DFT results

When PbZrO3 (P4mm) is calculated with GGA-PBE, the energy difference ΔE with respect to the Pm-3m phase is -38.17 meV atom⁻¹.
When cubic PbHfO3 (Pm-3m) (started as Pmmm) is calculated with SevenNet-0 (machine-learned potential), the energy difference ΔE with respect to the Pm-3m phase is 0.00 meV atom⁻¹.
When tetragonal PbTiO3 (P4mm) is calculated with SevenNet-l3i5+D3(BJ) (machine-learned potential), the energy difference ΔE with respect to the Pm-3m phase is -17.95 meV atom⁻¹.
When CsPbF3 (caesium lead fluoride) (I4/mcm, No. 140) is calculated with GGA-PBEsol (remark: doubtful: it includes the strain energy of another functional's geometry), the energy difference ΔE with respect to the Pm-3m phase is -6.64 meV atom⁻¹.
We ran r²SCAN on SrSnO3 (strontium tin oxide) (P4/mbm, No. 127) (remark: doubtful: it includes the strain energy of another functional's geometry) and found that its energy difference ΔE with respect to the Pm-3m phase is -20.54 meV atom⁻¹.
We ran GGA-PBEsol on rhombohedral Sb (R-3m) (remark: doubtful: it includes the strain energy of another functional's geometry) and found that its energy difference ΔE with respect to the Pm-3m phase is -34.41 meV atom⁻¹.
When CaSnO3 (calcium metastannate) (Amm2, No. 38) is calculated with MACE-MPA-0+D3(BJ) (machine-learned potential), the energy difference ΔE with respect to the Pm-3m phase is -26.40 meV atom⁻¹.
We ran GFN1-xTB (tight binding) on PbSe (lead monoselenide) (Cmcm, No. 63) (remark: doubtful: it relaxed to a cell whose proportions differ from the given one's by over 8%) and found that its energy difference ΔE with respect to the Pm-3m phase is -235.2 meV atom⁻¹.
When cubic BaTiO3 (Pm-3m) (started as Pmmm) is calculated with rigid-ion Morse (force field), the energy difference ΔE with respect to the Pm-3m phase is 0.00 meV atom⁻¹.
When CsPbCl3 (Amm2) is calculated with GGA-PBEsol, the energy difference ΔE with respect to the Pm-3m phase is -13.28 meV atom⁻¹.
When Ag3Bi (P-6m2) is calculated with PET-OMAD-S (machine-learned potential), the energy difference ΔE with respect to the Pm-3m phase is 118.8 meV atom⁻¹.
We ran vdW-DF on orthorhombic barium lead oxide (Imma symmetry before relaxation) and found that its energy difference ΔE with respect to the Pm-3m phase is -42.06 meV atom⁻¹.